DFT results

HSEsol predicts that Ga substituting for Ni (11-fold site) in Ni2Ge in P63/mmc (1 in 24) has a near-Fermi-level density of states (DOS, window half-width ≈ 0.4 eV) of 0.351 states/eV per atom.

HISS predicts that ordered MoS0.25Te1.75 in P1, No. 1 has a theoretical maximum gap around the Fermi energy of 1.001 eV and a theoretical highest occupied to lowest unoccupied eigenvalue gap of 1.001 eV.

DFT-LDA predicts that PdPtGe2S8 in C2/m, No. 12 (remark: doubtful: it relaxed to a cell whose proportions differ from the given one's by over 8%) has a near-Fermi-level density of states (DOS, window half-width ≈ 0.4 eV) of 0.141 states/eV per atom.

PET-MAD-S 1.6 (machine-learned potential) predicts that BaY3Ru in Pmma, No. 51 has a lowest zone-center optical phonon frequency (negative if imaginary) of 39.29 cm-1.

r2SCAN+rVV10 predicts that CaAl2Si2-type BaMg2As2 in P-3m1, No. 164 has a theoretical band gap of 1.41 eV.

HSE predicts that Ga_Se^{0} in a sheet of GaSe (gallium(II) selenide) (36-atom supercell) (remark: doubtful) has an electron affinity χ of 4.79 eV.

optB88-vdW predicts that the (100) surface of TaAs2 (tantalum diarsenide) in I4/mmm, No. 139 (film 10.2 angstroms in thickness) (remark: doubtful: it includes the strain energy of another functional's geometry) has a surface formation energy of 1.38 J m⁻².

HSE predicts that the (111) surface of L12 NbRh3 (film 4.4 angstroms in thickness) has a theoretical band gap of 0.00 eV.

GGA-PBEsol predicts that vanadium replacing Ga in hexagonal InGaO3 (site fraction 1/6) has an energy of substitution of -0.09 eV.

r²SCAN gives BaGeTe3 in P-1 (remark: doubtful: it relaxed to a cell whose proportions differ from the given one's by over 8%) a CBM effective mass of 0.38 m₀.

HSE predicts that Au_Li in LiIrSn4 in Fmmm, No. 69 (site fraction 1/4) has a near-Fermi-level density of states (DOS, window half-width ≈ 0.4 eV) of 0.197 states/eV per atom.

GGA-PBEsol gives the (010) surface of BaCF in C2/m, No. 12 (film 6.5 angstroms in thickness) an electron affinity χ of 0.95 eV.

r²SCAN predicts that YCo2Si2 in I4/mmm, No. 139 has an average volume per atom of 14.4 Å³ per atom.

r²SCAN predicts that Ti substituting for Cr in YCr2O6 in P-31m (1 in 6) has an a-axis lattice constant of 4.952 Å, a cell length c of 4.820 Å, an average bond length at the dopant site (6 nearest neighbors) of 1.943 Å and a change in cell volume per atom of 1.163 %.

GGA-PBEsol gives NbVFe2 in P4/mmm, No. 123 a total magnetic moment per atom of 0.08 Bohr magnetons per atom.

GGA-PBEsol gives the (11-20) surface of La6Co2Ni in P-31m (10.3 Å film) a near-Fermi-level density of states (DOS, window half-width ≈ 0.2 eV) of 1.048 states/eV per atom.

r2SCAN+SOC gives the (110) surface of La3NPSb in P2_1/m, No. 11 (film 11.5 angstroms in thickness) (remark: doubtful: it includes the strain energy of another functional's geometry) a surface formation energy of 0.79 J m⁻².

HSE predicts that the (010) surface of RbSnCl3 (rubidium trichlorostannate) in Amm2, No. 38 (film 7.6 angstroms in thickness) (remark: doubtful: the cells may differ in a second way, such as a distortion that only some of them made, so their differences needn't come from the stated change) has a theoretical band gap of 3.65 eV.

r²SCAN gives the (010) surface of ScZrGe4 in Amm2 (7.6 Å film) a near-Fermi-level density of states (DOS, window half-width ≈ 0.2 eV) of 0.657 states/eV per atom.

GGA-PBEsol predicts that V_Sr^{0} in Sr2Pd3Ge in R-3m, No. 166 (24-atom supercell) has a near-Fermi-level density of states (DOS, window half-width ≈ 0.4 eV) of 0.365 states/eV per atom.

HSE predicts that a neutral Pt-on-Al antisite (site 2 of 2) in NbPt12Al3 in P4/mmm (32-atom cell) has a near-Fermi-level density of states (DOS, window half-width ≈ 0.4 eV) of 0.455 states/eV per atom.

r²SCAN gives Mg2ZnNiO4 in Cmmm (remark: not the ground state) an isotropic shear modulus μ (Hill approximation) of 109.6 GPa, an E_Hill of 274.6 GPa, a maximum site-projected spin moment of 1.652 Bohr magnetons, a ΔH_mix relative to Mg3NiO4 (Cmmm) and Zn3NiO4 (Cmmm) of -5.239 meV/atom, a ν (Hill average) of 0.253 and a longitudinal acoustic velocity (polycrystalline average) of 7.935 km/s.

HSE predicts that Sc substituting for Hf in Hf4Co7Ge6 in Im-3m (1 in 8) has a near-Fermi-level density of states (DOS, window half-width ≈ 0.4 eV) of 0.382 states/eV per atom.

r²SCAN gives La4PtAu3Ge8 in Cm, No. 8 an E_f of -0.79 eV atom⁻¹.